Calculated properties

MnPt in P4/mmm, (101) surface | BEEF-vdW, on RPBE's structures | adsorption energy of O by BEEF-vdW: -0.18 eV | adsorption energy of N by BEEF-vdW: 0.49 eV | adsorption energy of N less that of O by BEEF-vdW: 0.67 eV
InS₄Sn₂ in Cmmm, orthorhombic | a learned potential, on slabs that it relaxed and DFT didn't | mean surface energy of the equilibrium shape, from slabs that a learned potential relaxed and DFT didn't: 0.30 J/m² | share of the equilibrium shape on its main form of face, from slabs that a learned potential relaxed and DFT didn't: 46 % | flatness of the equilibrium shape, from slabs that a learned potential relaxed and DFT didn't: 1.362 | elongation of the equilibrium shape, from slabs that a learned potential relaxed and DFT didn't: 1.31 | sphericity of the equilibrium shape, from slabs that a learned potential relaxed and DFT didn't: 0.88